DFT results

At the r2SCAN meta-GGA level, La4NSeS2 (P2/m) shows a nearest neighbours (La–N) of 2.69 Å, a nearest neighbours (La–S) of 2.86 Å and a nearest neighbours (La–Se) of 2.97 Å. At the r2SCAN meta-GGA level, CoAuZn5 (P4/mmm) shows a nearest neighbours (Co–Zn) of 2.58 Å, a nearest neighbours (Zn–Zn) of 2.58 Å and a nearest neighbours (Au–Zn) of 2.66 Å. At the r2SCAN+rVV10 level, C40H24N6O8Zn2 (P-1) shows a nearest neighbours (H–C) of 1.08 Å, a nearest neighbours (C–O) of 1.24 Å, a nearest neighbours (N–C) of 1.33 Å, a nearest neighbours (C–C) of 1.38 Å and a nearest neighbours (Zn–O) of 1.96 Å. At the r2SCAN meta-GGA level, Y12Cu6In (Im-3) shows a nearest neighbours (Cu–Cu) of 2.42 Å, a nearest neighbours (Y–Cu) of 2.73 Å and a nearest neighbours (Y–In) of 3.49 Å. At the r2SCAN+U level, Cu8O7 (I-4m2) shows a nearest neighbours (Cu–O) of 1.87 Å. At the r2SCAN meta-GGA level, Ba8PdAu4 (R-3m) shows a nearest neighbours (Ba–Au) of 3.24 Å and a nearest neighbours (Ba–Pd) of 3.24 Å. According to r2SCAN meta-GGA, Pd3Pt4Al (I4/mmm) has a nearest neighbours (Pd–Pt) of 2.71 Å, a nearest neighbours (Pt–Al) of 2.71 Å and a nearest neighbours (Pd–Pd) of 2.76 Å. At the r2SCAN+U level, K2MgNp3O12 (P-1) shows a nearest neighbours (Np–O) of 1.85 Å, a nearest neighbours (Mg–O) of 2.03 Å and a nearest neighbours (K–O) of 2.79 Å.